Simulation summary

We ran harmonic transition-state theory on r2SCAN+rVV10//rev-vdW-DF2 on Si2Cl6* → SiCl2SiCl3* + Cl* on the Si-terminated CoSi2(111) surface with 5.4 CH2CHCH2/nm² preadsorbed (simulation cell of 1.12 nm² in the surface plane) (remark: the same calculation in rev-vdW-DF2 missed its lab check on clean surfaces' barriers; the surface itself rearranges; the barrier may be too high, as the path starts above the reactants' lowest state; the layer rearranges into a higher form than its reference, and a lower one may exist; the barrier may be too low, as DFT didn't follow the whole path; may be too fast, as any rise to the separated fragments isn't counted) and found that its log10 of the forward rate constant in s⁻¹ (200 °C) is -4.1, its log10 of the forward rate constant in s⁻¹ (300 °C) is -1.1 and its log10 of the forward rate constant in s⁻¹ (400 °C) is 1.0.
When La on Zr's site next to interstitial H in ZrSiO4 (space group I41/amd) (charge -1, spin 1/2, about C1 symmetry, nucleus: Zr with 8 O at 2.15 to 2.36 Å, with the most spin) is calculated with DD-PBE0 on HSE06 geometries (remark: hardly checked against measurements for such a metal; this charge is never the stable one; the orbital term is left out, and may be large; the isotropic part lacks core polarization), the axial ⁹¹Zr hyperfine coupling b (A∥ = a + 2b) is 26.4 MHz.
When an In atom (bonded to 6 O; 3.85 Å from the defect) at an O vacancy holding one H (charge -1; as H on metal; the missing O was bonded to 2 In and 1 Zn; nearest metals In at 1.4 Å, In at 2.0 Å, Zn at 3.1 Å, Zn at 3.2 Å and In at 3.7 Å) in amorphous In-Zn oxide (In:Zn = 2:1) is calculated with r²SCAN (remark: such values missed their lab check, which had only other elements; a learned potential made the glass; metals trap two of the electrons, and in HSE06 such forms are almost never as stable as charge +1; includes a lasting rearrangement of the glass), the quadrupole coupling C_Q of ¹¹⁵In is -101 MHz and the field-gradient asymmetry η is 0.86.
When the etch step (*Ge)(*GeH)2GeBr + Br(g) → (*GeH)2GeBr2 + *Ge• (Br• breaking the Ge-Ge back bond) on Ge(110) with a full layer of H, one on each top Ge atom (lateral cell area of 1.36 nm²) is calculated with rev-vdW-DF2//r2SCAN+rVV10 (remark: not checked against measurements; without the halogen atom's spin-orbit coupling), the reaction energy (from the separated reactants to the product) is -1.25 eV.
We ran PBEsol ΔSCF on HSE06 geometries on an O atom (bonded to 1 C at 1.44 Å and 1 Si at 1.62 Å with an angle of 122°; 2.6 Å from the defect's centre; 1.0 Å into the amorphous SiO2 from the interface) at a Si dangling bond (backed by three C) (charge 0; spin moment 1 μB; 0.4 Å into the 4H-SiC from the interface) in a stack of SiO2 on 4H-SiC(1-100) (remark: atoms' shifts narrowly missed their lab check; one small model of the interface) and found that its initial-state part of the O 1s shift (relative to the mean line inside the amorphous SiO2 without the defect) is 0.33 eV and its final-state (screening) part of the O 1s shift (relative to the mean line inside the amorphous SiO2 without the defect) is -0.93 eV.
When the reaction 1/2 Cl2(g) → Cl(surface) on initially unpassivated In0.5Ga0.5As(110) with chlorine adsorbed to an areal density of 11.0 atoms/nm² (lateral cell area of 1.46 nm²) is calculated with rev-vdW-DF2//r2SCAN+rVV10 (remark: r2SCAN+rVV10 missed its lab check on metals; a rebuilt layer, which a real surface needn't reach; the alloy is an ordered stand-in), the mean reaction energy (from zero up to this coverage) is -1.56 eV and the mean reaction energy (from 8.2 per nm² up to this coverage) is -1.27 eV.
We ran r2SCAN+rVV10//rev-vdW-DF2 on AlH3(N(CH3)3) adsorbed on Al-terminated Al3Ti(110) precovered with 3.6 N(CH3)2 per nm² (simulation cell of 1.4 nm² in the surface plane) (remark: the same calculation in rev-vdW-DF2 missed its lab check on clean surfaces; an adsorbed state may be short-lived; it may split as it lands) and found that its adsorption energy (negative if bound) is -0.53 eV.
We ran r2SCAN+rVV10 on molybdenum on the aluminum site near the a-Al2O3/1L-MoS2 interface (distance to interface 1 = 2.0 Å, in a-Al2O3, O coordination number 4) (remark: one site in one model; includes a wider rearrangement of the stack; the defect moves or rebonds away from this site; not converged with the cell's size; an unsure charge correction; the same calculation in HSE06 missed its lab check) and found that its effective correlation energy U (charge +2) is 1.31 eV.
When N trapped at a vacancy of Si in TaSi2 (space group P6222) (N next to 1 Si and 2 Ta) is calculated with r2SCAN+rVV10 on rescaled r2SCAN geometries (remark: not checked against measurements), the binding energy of interstitial N to the vacancy (positive if they attract, without zero-point energy) is 1.23 eV and the binding energy of interstitial N to the vacancy (positive if they attract, with zero-point energy from r2SCAN) is 1.25 eV.
We ran r²SCAN on an O atom (bonded to 2 In and 2 Zn; 3.86 Å from the defect) at interstitial H (charge -1; as a hydroxyl; nearest metals Zn at 2.4 Å, Zn at 2.5 Å, Zn at 2.6 Å, Zn at 2.7 Å and In at 2.8 Å) in amorphous mixed oxide of indium, gallium and zinc in the atomic proportions 1:1:2 (remark: such values missed their lab check; a learned potential made the glass; it may ionize in a larger cell; metals trap two of the electrons, and in HSE06 such forms are almost never as stable as charge +1) and found that its quadrupole coupling C_Q of ¹⁷O is -2.51 MHz and its field-gradient asymmetry η is 0.74.
When gaseous HfI (name: hafnium monoiodide) is calculated with binary-encounter-Bethe (BEB) theory on G0W0 levels//ωB97X-D3(BJ) (remark: not checked against measurements), the peak total electron-impact ionization cross section is 12.6 Å² and the electron energy at the peak of the ionization cross section is 48 eV.
When F on O's site next to Si on Hf's site in HfSiO4 (space group I41/amd) (charge -1, atom: O with 2 Si at 1.63 to 1.90 Å and 1 Hf at 2.23 Å, 1.9 Å from the defect) is calculated with r²SCAN, the Bader charge of O (ground state) is -1.59 e and the change in the Bader charge of O (from the perfect crystal) is -0.11 e.
When the reaction SiH2Cl2 → SiH2Cl* + Cl* (dissociative adsorption) on bare Al(111) (1.10 nm² cell) is calculated with transition-state theory on r2SCAN+rVV10 (remark: this method missed its lab check on barriers; a higher saddle may lie on the way; a lower path may exist), the log10 of the rate constant of crossing the barrier in s⁻¹ (from the adsorbed state, 300 °C) is 3.6 and the log10 of the rate constant of crossing the barrier in s⁻¹ (from the adsorbed state, 400 °C) is 5.0.
When an Co atom dissolved interstitially in amorphous LaAlO3 (q = -1, average of the lowest-energy sites of the cells) is calculated with r²SCAN (remark: this method missed its lab check; a learned potential made the glass), the distance from Co to its nearest atom is 1.85 Å.
When the Al-Sr pair (Al_Hf–Sr_Hf) in ordered Hf0.5Zr0.5O2 (space group Pc) (ferroelectric orthorhombic phase with alternating (001) planes of Hf and Zr, q = -3) is calculated with r²SCAN, the Bader charge of O (one atom 1.2 Å from the defect's centre) is -1.44 e, the Bader charge of O (one atom 1.8 Å from the defect's centre) is -1.45 e, the Bader charge of O (one atom 2.3 Å from the defect's centre) is -1.45 e, the Bader charge of O (one atom 2.7 Å from the defect's centre) is -1.33 e, the Bader charge of O (one atom 2.8 Å from the defect's centre) is -1.31 e and the Bader charge of O (one atom 2.9 Å from the defect's centre, the lower in value of 2 sorts there) is -1.39 e.
When an O atom (in C12H14O3Y; bonded to O and C; one of 2 alike) of the adsorbed product of the step O-Y(MeCp)2* + O3 → O-Y(MeCp)(MeCpO3)* (earlier: Y(MeCp)3 binds at O-H and loses MeCp as MeCpH) on α-cristobalite SiO2(101) surface with 4.9 single silanol groups per nm² (θ = 0.61 nm⁻²) is calculated with PBEsol ΔSCF on r2SCAN+rVV10 geometries (remark: its lab check passed, but had no case like this; the product may have lower forms; less sure, as electrons probably drifted into a level that the hole pulls down), the core-level O 1s binding energy (from the vacuum level of the adsorbate-free surface, calibrated to one measured line) is 538.73 eV and the core-level O 1s binding-energy shift (relative to the substrate's own line) is 0.79 eV.